First-principles data

r2SCAN ΔSCF on r2SCAN+rVV10 geometries predicts that a surface Ti atom (bonded to 7 Si, and to N and Ti of the adsorbate; 0.2 Å above the adsorbate-free surface's top heavy atom) beside reacted Ti(NEtMe)4 (split into C9H24N3Ti (on Si and Ti) and C3H8N (on Ti)) on pristine C54 TiSi2(001) (coverage 0.64 per nm²) (remark: its lab check passed, but had no case like this; the thin slab distorts; the surface is metastable, as it has a lower form; its calibration, in a metal, may not carry over; other products may be lower) has a core-level Ti 2p3/2 binding energy (from the Fermi level, calibrated to one measured line) of 454.21 eV.

PBEsol ΔSCF on r2SCAN+rVV10 geometries gives a surface Ti atom (bonded to 3 N, and to O of the adsorbate; 0.7 Å above the adsorbate-free surface's top heavy atom) beside reacted H2O2 (split into O (on Ti) and H2O (with no bond to the surface)) on NH-terminated TiN(111) (1 ML of NH on the sites of the next N layer) (coverage 1.08 per nm²) (remark: its lab check passed, but had no case like this; an idealized termination; its calibration, in a metal, may not carry over; other products may be lower) a core-level Ti 2p3/2 binding energy (from the Fermi level, calibrated to one measured line) of 455.16 eV.

PBEsol ΔSCF on r2SCAN+rVV10 geometries predicts that a surface Ti atom (bonded to 5 O, and to C of the adsorbate; 0.7 Å below the adsorbate-free surface's top heavy atom; one of 2 alike) beside intact adsorbed MgCp2 on pristine anatase TiO2(101) (coverage 0.86 per nm²) (remark: its lab check passed, but had no case like this; partly dissociated, with a bond stretched by over 18%; its calibration, in a metal, may not carry over; less sure, as electrons probably drifted into a level that the hole pulls down; less sure for a transition metal in a compound) has a core-level Ti 2p3/2 binding energy (from the vacuum level of the adsorbate-free surface, calibrated to one measured line) of 462.64 eV.